Simulation summary

Within r²SCAN, BaS2Sn (P21/c) is found to have an electron effective mass m* of 0.66 m_e.

Cd2S3Zn (C2) (under biaxial strain of +2% in the (001) plane, other dimensions fixed) was studied in PBEsol, where its electron effective mass m* equals 0.12 m_e.

Mg2O4Si (P-3m1) (+1% axial strain in the [0001] direction) was studied in PBE+D3(BJ), where its electron effective mass m* equals 0.40 m_e.

Within GFN1-xTB (tight binding), GeN4Si2 (Cc) (under biaxial strain of -3% in the (001) plane, other dimensions fixed) is found to have an electron effective mass m* of 0.86 m_e.

Within PBEsol, Al2GaIn3N6 (P3m1) (+2.4% (11-20) biaxial strain) (remark: doubtful: the gap is so narrow that the bands may be inverted) is found to have an electron effective mass m* of 0.08 m_e.

Within PBEsol, AlAs6Ga5 (Cm) (remark: doubtful: the gap is so narrow that the bands may be inverted) is found to have an electron effective mass m* of 0.02 m_e.

Within PBEsol, GeO6Si2 (C2) is found to have an electron effective mass m* of 0.52 m_e.

HfO4Zr (R-3m) was studied in r²SCAN, where its electron effective mass m* equals 0.97 m_e.

Ta3NbN4O4 (Cm) was studied in GLLB-SC, where its electron effective mass m* equals 1.83 m_e.

Al2AsGa2P3 (Fmm2) was studied in PBE (remark: doubtful), where its electron effective mass m* equals 0.37 m_e.

K2NbO6Sb (P4/mmm) was studied in PBEsol, where its electron effective mass m* equals 0.23 m_e.

Ga3InO6 (Cm) (+1.2% (100) biaxial strain) was studied in PBE, where its electron effective mass m* equals 0.18 m_e.

β-cristobalite O2Si (Fd-3m) (pressurized to 4.5 GPa) was studied in rev-vdW-DF2, where its electron effective mass m* equals 1.87 m_e. Experimentally, O2Si (amorphous) has an electron mass of 0.5 m_e (film, tunnelling effective mass, thermally grown thin oxide, Fowler-Nordheim tunnelling).

Within PBE, PtS8SnZr2 (C2/m) (+2.4% (100) biaxial strain) (remark: doubtful) is found to have an electron effective mass m* of 0.47 m_e.

Within r²SCAN, SrCaTi2O6 (Cmmm) is found to have an electron effective mass m* of 0.61 m_e.

Within vdW-DF, BaBiCaO6Y (F-43m) (remark: doubtful) is found to have an electron effective mass m* of 0.48 m_e.

Within r²SCAN, huntite-type B4Fe3LaO12 (-0.75% (0001) biaxial strain) (remark: not the ground state; doubtful) is found to have an electron effective mass m* of 8.51 m_e.

Hf3N8Si3 (C2) was studied in PBE, where its electron effective mass m* equals 0.67 m_e.

rhombohedral AlBiO3 (R3c) (-1.5% (0001) biaxial strain) was studied in r²SCAN+D4, where its electron effective mass m* equals 0.36 m_e.

Within PBEsol, Na2H3CO4F (P21/m) (under biaxial strain of +2% in the (010) plane, other dimensions fixed) is found to have an electron effective mass m* of 0.59 m_e.

Al2CaHfO6 (P4/mmm) (lattice fixed to that of SrAl2HfO6) was studied in PBE, where its electron effective mass m* equals 0.60 m_e.

Within PW91, m-HfO2 is found to have an electron effective mass m* of 1.47 m_e.

CdZn5O6 (Pmm2) (+0.8% biaxial strain in the (001) plane) was studied in PBEsol, where its electron effective mass m* equals 0.09 m_e.

Within r²SCAN, Cd4HgSe5 (I-4m2) is found to have an electron effective mass m* of 0.06 m_e.

Within RPBE, Ag2NbO6Ta (R3) (remark: doubtful) is found to have an electron effective mass m* of 0.92 m_e.

SnSiO4 (C2) was studied in PW91, where its electron effective mass m* equals 0.65 m_e.

Within r²SCAN, AlInN7Sc5 (Cm) (-0.8% (001) biaxial strain) is found to have an electron effective mass m* of 0.43 m_e.

InN5Sc4 (R-3m) was studied in SCAN, where its electron effective mass m* equals 0.41 m_e.

InAl3O6 (Cm) (-0.75% biaxial strain in the (100) plane) was studied in PBEsol, where its electron effective mass m* equals 0.34 m_e.

Within PBEsol+U, TiGeSi2O8 (P3m1) (remark: doubtful) is found to have an electron effective mass m* of 1.27 m_e.

Within LDA, Al4AsPSb2 (Ama2) (remark: doubtful) is found to have an electron effective mass m* of 0.30 m_e.

Within rev-vdW-DF2, a two-dimensional structure of CaH4O4Zn (biaxial in-plane strain ε = +1%) is found to have an electron effective mass m* of 0.47 m_e.